First-principles data

Within DFT (r2SCAN), the (100) face of GaB₂As₂Sb (Imm2) (7.1 Å thick) is found to have a mean distance to the nearest neighbour of 2.157 Å, a distance between the film's outermost nuclei of 6.232 Å and a shortest distance between two atoms of 2.031 Å.
Within hybrid DFT (HSE06), Yb2SnGe2 (P4/mbm) is found to have a density of states within about 0.4 eV of the Fermi level of 0.354 states/eV per atom.
Within hybrid DFT (HSE06), the (112̄0) face of Ra₂AsI (R3̄m) (7.4 Å thick) is found to have a surface energy of 0.51 J/m2.
SnSiGe₂ (C222) was studied in hybrid DFT (HSE06), where its lattice constant a equals 5.846 Å, its lattice constant b equals 17.38 Å and its lattice constant c equals 5.830 Å.
The (010) face of gallium orthoniobate (Pnc2) (4.7 Å thick) was studied in hybrid DFT (HSE06), where its calculated band gap equals 5.18 eV.
Bi substituting for Mn in Ca2MnO3 (P-3m1) (1 in 4) was studied in DFT (r2SCAN), where its lattice constant a equals 3.406 Å, its lattice constant c equals 8.032 Å, its mean distance from the doped site to its 6 nearest neighbours equals 2.458 Å and its change in volume per atom equals 5.097 %.
The (110) surface of Fe2Al (I41/amd) (7.6 Å film) was studied in DFT (r2SCAN), where its surface energy equals 2.26 J/m2.
A substitutional Te impurity at the I site (site 2 of 2) in Na₅BrI₄ (I4/mmm) (site fraction 1/12) was studied in SevenNet-0 (machine-learned potential), where its substitution energy equals 1.75 eV.
Within DFT-PBEsol, the (010) face of cadmium monosulfide (Pmmn) (6.4 Å thick) is found to have an ionization energy of 5.93 eV. When CdS (P63mc) is measured, the ionisation energy is 7.21 eV.
Within DFT-PBEsol, a neutral Bi vacancy in Au3InSbBi (P21/m) (24-atom cell, from the pure elements) is found to have a defect formation energy of 0.53 eV.
A (110) film of Co2PtNi2 (about 7 Å thick (on the ordered crystal's own axes), with Mn for the outermost Pt) was studied in DFT-PBEsol, where its mean distance to the nearest neighbour equals 2.376 Å, its height between the outermost atoms equals 5.665 Å and its distance from a replaced site to the nearest atom of the rest of the film equals 2.551 Å.
Within r2SCAN+SOC, the (010) surface of SrZnSn2 (P21/m) (9.0 Å film) is found to have a work function of 3.83 eV.
Ca₂IrO₄ (Cmmm) was studied in DFT (r2SCAN), where its lattice constant a equals 6.763 Å, its lattice constant b equals 9.108 Å and its lattice constant c equals 3.243 Å.
Within optB88-vdW, OsSbTe (P21/c) is found to have a calculated widest gap near the Fermi level of 0.892 eV and a calculated gap between filled and empty levels of 0.892 eV.
Within DFT-PBEsol, a neutral Ag monovacancy (next to 8 Ag and 6 Ti) in Ti₃Ag₄ (I4/mmm) (periodic cell with 35 atoms) is found to have a density of states within about 0.4 eV of the Fermi level of 0.699 states/eV per atom, a spin polarisation near the Fermi level of 6.96 %, a net spin moment of the cell of 3.068 μB and a largest spin moment on one atom of 0.550 μB.
Within HISS, the (110) surface of Y5Ir4Ni (P4/mmm) (4.7 Å film) (remark: doubtful: it includes the strain energy of another functional's geometry) is found to have a surface energy of 1.33 J/m2.